First-principles data

Within r2SCAN-D4/SMD//B3LYP-D4, the aqueous reaction Si(OH)<sub>3</sub>-NHSi(NH<sub>2</sub>)<sub>3</sub> + HF + H<sub>3</sub>O⁺ (Si–N cleavage, silicon nitride cluster model) (3 additional explicit water molecules, 1 M preassociated etchant, associative pathway) (remark: this method missed its lab check) is found to have a Gibbs energy of the product complex relative to the separated reactants (25 °C) of -89.7 kJ/mol.

Within ωB97M-V/SMD//B3LYP-D4, H<sub>3</sub>PO<sub>4</sub> attack on the Si-O bond of SiF<sub>2</sub>-O in the SiF<sub>2</sub>O(SiH<sub>2</sub>O)<sub>4</sub> ring, a cluster model of SiO<sub>2</sub>, in water (with 3 extra explicit water molecules and 1 M etchant, via an associative route) (remark: this method missed its lab check) is found to have a Gibbs energy of the product complex relative to the separated reactants (25 °C) of 36.5 kJ/mol.

Within ωB97M-V/SMD//B3LYP-D4, aqueous Si-O scission with H<sub>2</sub>F<sub>3</sub>⁻ as the etching species (Si(OSiH<sub>3</sub>)<sub>3</sub>-OSiH<sub>3</sub> cluster for SiO<sub>2</sub>) (with 3 extra explicit water molecules and 1 M etchant, via an associative route) (remark: this method missed its lab check) is found to have a Gibbs energy of the product complex relative to the separated reactants (25 °C) of 33.4 kJ/mol.

Within LC-ωPBE-D3(BJ)/SMD//B3LYP-D4, Si–O bond cleavage in Si(OH)F<sub>2</sub>-OSiH<sub>3</sub> (SiO<sub>2</sub> cluster model) by acetic acid in aqueous solution (with 3 extra explicit water molecules and 1 M etchant, via an associative route) (remark: this method missed its lab check) is found to have a Gibbs energy of the product complex relative to the separated reactants (25 °C) of 42.3 kJ/mol.

H<sub>3</sub>PO<sub>4</sub>-induced splitting of InCl<sub>2</sub>(H<sub>2</sub>O)-AsH<sub>2</sub> (InAs model cluster) at its In–As bond under aqueous conditions (3 additional explicit water molecules, 1 M etchant, pathway in which the metal first binds the incoming group) was studied in ωB97M-V/SMD//B3LYP-D4 (remark: this method missed its lab check; includes the metal's uptake of water; the metal may hold too few waters), where its Gibbs energy of the product complex relative to the separated reactants (25 °C) equals 0.3 kJ/mol.

Within ωB97M-V/C-PCM//B3LYP-D4, aqueous H<sub>2</sub>O<sub>2</sub> etching of the Hf-O bond in a Hf(OH)<sub>3</sub>-OY(OH)<sub>2</sub>(H<sub>2</sub>O) cluster modelling doped or mixed HfO<sub>2</sub> (O-O bond of H<sub>2</sub>O<sub>2</sub> not broken) (3 additional explicit water molecules, 1 M etchant, pathway in which the metal first binds the incoming group) (remark: this method missed its lab check; includes the metal's uptake of water; the metal may hold too few waters; forms with a further bridge, which can be much lower, were left out) is found to have a Gibbs energy of the product complex relative to the separated reactants (25 °C) of -144.4 kJ/mol.

Within ωB97M-V/SMD//B3LYP-D4, Si–Ge bond cleavage in SiH(GeH<sub>3</sub>)(OH)-GeH<sub>3</sub> (SiGe cluster model) by HF<sub>2</sub>⁻ and NH<sub>4</sub>⁺ in aqueous solution (3 additional explicit water molecules, 1 M preassociated etchant, associative pathway) (remark: this method missed its lab check) is found to have a Gibbs energy of the product complex relative to the separated reactants (25 °C) of -90.7 kJ/mol.

Within DLPNO-CCSD(T)/CBS//B3LYP-D4 plus ωB97M-V/SMD solvation, the aqueous cleavage of the Si-H bond of SiH(NH2)2-H (a cluster model of hydrogen-rich nitride or polysilazane) by HF (3 further explicit waters, etchant at 1 mol/L, associative path) (remark: this method missed its lab check) is found to have a Gibbs energy of the product complex relative to the separated reactants (25 °C) of -158.1 kJ/mol.